DFT results

crystal  space group  case  functional  remark  result  measured
HfTa2W3  Cmm2  on the lattice of TiTa2W3  r2SCAN meta-GGA  -  λe-ph 1.121; electron mean free path at 300 K 4.313 nm  -
ordered Ti0.25Hf0.25Zr0.5  Cmmm  -  PET-MAD-S 1.6 (machine-learned potential)  without LO-TO splitting  ω_max(Γ) 164 1/cm  -
In2Se  P-3m1  -  r2SCAN meta-GGA  -  D_calc 6.179 g/cc; average nearest-neighbor distance ⟨dNN⟩ 2.949 Å; a-axis lattice constant 4.156 Å; length of lattice vector c 5.544 Å; mean bond length between the Se site and its 6 nearest neighbours 2.949 Å  In2Se (phase not stated): density 6.17 g/cm³
Cs2PdS2  Immm  -  SCAN  doubtful  conduction-band effective mass 1.44 m_e  -
Ca2CuO2F2  I4/mmm  -  r2SCAN meta-GGA  -  formation energy per atom -2.84 eV/atom  -
InAl3P3As  Pmm2  +1.5% biaxial strain in the (001) plane, other dimensions held  HSE06 hybrid DFT  -  computed direct gap Eg,dir 2.252 eV  -
VMoC  P31m  -  HSE12  -  DOS near EF (about ±0.2 eV) 0.377 states/eV per atom  -
RaSrMgMoO6  F-43m  -  DFT (PBEsol)  -  Poisson's ratio from the Hill-averaged bulk and shear moduli 0.257; longitudinal wave speed cL in a polycrystal 5.900 km/s; transverse sound velocity vt of the polycrystalline aggregate 3.374 km/s; elastic-constant Debye temperature TD 475.2 K  -
ordered Hg0.75Cd0.25Se  R3m  -  vdW-DF3-opt1  -  formation energy per atom -0.24 eV/atom  -
ZrMoSe4  P-6m2  -  PBEsol+DMFT  doubtful: differences from other cells or methods may come from unequal k-meshes, smearings or other settings  ratio of the quasiparticle effective mass to the band mass 1.023  -
Ga2AsSb  Pmm2  -  DFT (PBEsol)  -  average volume per atom 25.5 Å3/atom  -
InGa4AlSb6  P3m1  -1.5% uniaxial strain along [11-20]  r2SCAN meta-GGA  -  a-axis lattice constant 4.390 Å; length of lattice vector c 21.59 Å; D_calc 5.359 g/cc; average nearest-neighbor distance ⟨dNN⟩ 2.665 Å; minimum first-shell coordination distance d_min of Sb 2.645 Å; distance from antimony to the furthest atom in its first coordination sphere 2.823 Å  -
TaNiCu2  P4/mmm  -  PET-OMat-S (machine-learned potential)  -  isotropic shear modulus μ (Hill approximation) 35.99 GPa; aggregate Young's modulus Y (VRH) 100.9 GPa; second-order elastic constant C11 193.1 GPa; second-order elastic constant C12 152.2 GPa; second-order elastic constant C13 170.8 GPa; second-order elastic constant C33 172.5 GPa  -
MgSnF6  Fm-3m  at 16 GPa  PET-OMat-S (machine-learned potential)  -  average volume per atom 13.8 Å3/atom  -
SrNiCuGa  R3m  -  HSE03  -  computed band-gap energy 0.00 eV  -
In2Al2N3Sb  Pm  -  r2SCAN-L  -  DOS near EF (about ±0.2 eV) 0.136 states/eV per atom  -